Computed values

## Ge3O4, (010)-oriented slab, about 12 Å thick, with Se for the outermost O
HISS results
remark: doubtful: this k-mesh is coarse for a metal
vacuum work function: 5.20 eV